A silicon–bismuth defect pair (Si_i–Bi_Si) in c-silicon (net magnetization 1 μB (q = +2), 0 μB (q = +1), metastable geometry for q = +2) was studied in DD-r²SCAN (remark: one charge is never the lowest (negative U); the pair isn't bound at some charges; the carrier changes its orbital on the way; one vibration describes it poorly; such barriers missed their lab check, and real ones can be far lower), where its classical capture barrier from the configuration-coordinate curves (hole capture at charge +1) equals 0.07 eV. Within RPBE//rev-vdW-DF2, O2 adsorbed on Ir(100) (remark: the same calculation in rev-vdW-DF2 missed its lab check on binding energies) is found to have a harmonic free energy of adsorption at 10 Pa (200 °C) of -0.09 eV, a harmonic free energy of adsorption at 10 Pa (300 °C) of 0.16 eV and a harmonic free energy of adsorption at 10 Pa (400 °C) of 0.41 eV. Within RPBE + defect scattering theory, F at a vacancy of Ni near Ni on Al's site in Al3Ni2 in P-3m1 (replacing one 1a Al atom) (remark: not checked against measurements) is found to have a residual resistivity in the dilute limit (averaged over directions) of 36.4 μΩ cm per at.%. Hf on Si's site next to Mg on Si's site in β-Si3N4 in P63/m (charge -1, spin 1/2, about Cs symmetry, nucleus: Mg with 4 N at 1.90 to 2.01 Å, part of the defect, 2.01 Å from the atom with the most spin) was studied in r²SCAN on HSE06 geometries (remark: the isotropic part lacks core polarization), where its isotropic ²⁵Mg hyperfine coupling a equals 2.60 MHz and its axial ²⁵Mg hyperfine coupling b (A∥ = a + 2b) equals -0.15 MHz. Within ωB97M-V/SMD//B3LYP-D4, the third transition state in the aqueous cleavage of the Si-N bond of Si(OH)2F-NHSiH3 (a cluster model of silicon nitride) by HF with H3PO4 (3 further explicit waters, etchant at 1 mol/L, its parts already together, associative path; at this point: Si-O breaks) is found to have a Si-N Wiberg bond order (bond to the leaving group) of 0.47, an intrinsic atomic orbital charge on the central Si of 1.91 e and an intrinsic atomic orbital charge on the leaving N of -0.93 e. He migration by the interstitial mechanism in ZrSi2 in Cmcm (in the slowest direction, along [010]) was studied in PBEsol + harmonic transition-state theory on rescaled r²SCAN geometries and vibrations (remark: not checked against measurements; most of the impurity would be trapped at vacancies, so a measured diffusivity would be lower; reaching this path from the most stable site may cost more), where its log10 of the diffusivity in m²/s (100 °C) equals -31.8, its log10 of the diffusivity in m²/s (400 °C) equals -20.0, its log10 of the diffusivity in m²/s (800 °C) equals -14.6, its activation energy of diffusion (Arrhenius slope at 400 °C) equals 1.95 eV and its log10 of the diffusion prefactor D0 in m²/s (400 °C) equals -5.4. Within r²SCAN+rVV10, a bilayer of GaSe-type Ga2SSe (S-Ga-Ga-Se from the bottom) on H-MoTe2 in AbA AbbA stacking (sites labeled bottom to top, uppercase for anions and lowercase for cations, strained to the same lattice parameter) (remark: not checked against measurements) is found to have an energy relative to AbA BccB stacking of 74.44 meV per unit cell, an interlayer spacing between the facing atomic planes of 4.040 Å and an electrostatic potential step (vacuum above minus below) of 239.7 mV. Within RPBE//rev-vdW-DF2, RuHF4 on the Al/Ru-terminated (110) surface of RuAl (remark: the same calculation in rev-vdW-DF2 missed its lab check) is found to have a formation energy (against Ru(s), HF(g) and H2(g)) of -0.02 eV.